CaRuO2Se [P4/mmm] by SevenNet-l3i5 (machine-learned potential) -> heat of formation -1.1 eV atom⁻¹
Sn₂GeSiO₈ [C2/m, no. 12] by PBEsol -> heat of formation -1.9 eV atom⁻¹
Ti₃CN₂ [Cmcm, no. 63] by rSCAN (remark: doubtful: it includes the strain energy of another functional's geometry) -> heat of formation -1.7 eV atom⁻¹
Pb2ZrTiO6 [P4/mmm] by PBE -> heat of formation -2.4 eV atom⁻¹
Pd₃CoGeSi₃ [Pm, no. 6] by revPBE (remark: doubtful: it includes the strain energy of another functional's geometry) -> heat of formation -0.4 eV atom⁻¹
CdZn2SnSe2Te2 [Cmm2] by PBE -> heat of formation -0.4 eV atom⁻¹
TaOS [Cmmm, no. 65] by LDA -> heat of formation -2.1 eV atom⁻¹
Pb₆SrBa [Fm-3m, no. 225] by r²SCAN -> heat of formation -0.5 eV atom⁻¹